DFT results

r2SCAN+rVV10 gives a Pb4OSe3(110) slab (No. 221) (remark: perhaps lowered by a distortion) a specific surface energy of 0.23 J/m2. r2SCAN+rVV10 gives the (10-17) surface of Bi2Sb2S3 (R-3m) a specific surface energy of 0.60 J/m2. r2SCAN predicts that an AlNb2O6(110) slab (No. 136) has a specific surface energy of 0.74 J/m2. r2SCAN gives the (111) surface of Pt5Ge (C2/m) (remark: perhaps lowered by a distortion) a specific surface energy of 1.42 J/m2. r2SCAN predicts that a Li2RuNbO6(111) slab (No. 13) (remark: perhaps lowered by a distortion) has a specific surface energy of 1.00 J/m2. r2SCAN predicts that a full-Heusler Fe2MnSi(100) slab has a specific surface energy of 2.23 J/m2. r2SCAN+rVV10 predicts that a SrHfS4(001) slab (No. 131) (remark: perhaps lowered by a distortion) has a specific surface energy of 0.34 J/m2. r2SCAN gives the (10-13) surface of Mn3PtGa2 (P-6m2) a specific surface energy of 1.30 J/m2. r2SCAN gives a CdZnS2(100) slab (No. 26) a specific surface energy of 0.44 J/m2. r2SCAN predicts that a V2Al5C5(0001) slab (No. 194) has a specific surface energy of 1.20 J/m2. r2SCAN gives a CuRh(SO4)2(001) slab (No. 12) a specific surface energy of 0.50 J/m2. r2SCAN predicts that a Cs3K7BaSb4(0001) slab (No. 160) (remark: may be polar) has a specific surface energy of 0.26 J/m2. r2SCAN gives a Ca4P2Te(321) slab (No. 122) a specific surface energy of 0.70 J/m2. r2SCAN gives a Ti3MoMn6Al2(10-12) slab (No. 156) a specific surface energy of 2.20 J/m2. r2SCAN+rVV10 predicts that a Cs4SnTe4(001) slab (No. 121) has a specific surface energy of 0.16 J/m2. r2SCAN gives a Mn2Co3Ga(001) slab (No. 65) a specific surface energy of 2.04 J/m2. r2SCAN gives a CdZr2O2(101) slab (No. 139) a specific surface energy of 1.36 J/m2. r2SCAN+rVV10 predicts that an In2SnTe(111) slab (No. 122) has a specific surface energy of 0.56 J/m2. r2SCAN gives a Ti4CrMnInAl(10-11) slab (No. 160) a specific surface energy of 2.00 J/m2. r2SCAN gives a perovskite CaMoO3(101) slab a specific surface energy of 1.38 J/m2. r2SCAN predicts that a Ta3C2(01-15) slab (No. 166) has a specific surface energy of 2.21 J/m2. r2SCAN gives a K2SnTe3(111) slab (No. 12) a specific surface energy of 0.10 J/m2. r2SCAN+rVV10 predicts that the (100) surface of Au3TaSe4 (P-43m) has a specific surface energy of 0.43 J/m2. r2SCAN gives a Cr2GaN(10-13) slab (No. 194) a specific surface energy of 1.73 J/m2.